Computed values

Compound; Symmetry; Method; Magnetic moment [μB per atom]
Al2AgSc6; P4_2/mnm; r2SCAN; 0.00
Li2CoMn(PO4)2; P21/m; r²SCAN+U; 0.00
PuBaTl2Cl8; P2/m; r²SCAN+rVV10; 0.33
Ti2PdSn; I4/mmm; r2SCAN; 0.54
Zn2Eu3Sb3O14; R-3m; r2SCAN; 0.82
Bi7La2O14; P1; r2SCAN; 0.00
CoBaTeO6; C2; r²SCAN+U; 0.00
Ti3Mn2Al; P4/mmm; r2SCAN; 0.00
mu-Ni7Nb6; -; r2SCAN; 0.00
Bi2FeNb4; I4/mcm; r2SCAN; 0.00
Li9Fe3O2F14; P-1; r²SCAN+U; 0.00
CrIn3Na3Br8; C2/m; r²SCAN+U+rVV10; 0.27
LaMn2SiC; Cmcm; r2SCAN; 0.00
V2CoNi6; Fmmm; r2SCAN; 0.00
TiMn7Ca6Sr2O24; P1; r²SCAN+U; 0.07
3R-NiAgO2; -; r²SCAN+U; 0.25
MnCu4Au5; P4/mmm; r2SCAN; 0.44
Zn2Y5; C2/c; r2SCAN; 0.08
FeMn2Ge5; P-4n2; r2SCAN; 0.00
SnCu3Cs2F12; R-3m; r2SCAN; 0.06
Zn6ZrSc5; Cmmm; r2SCAN; 0.11
FeRbSbF6; P1; r²SCAN+U; 0.44
Sc3FeSi3; C2/m; r2SCAN; 0.00
BaNp2F8; C2/m; r²SCAN+U; 0.00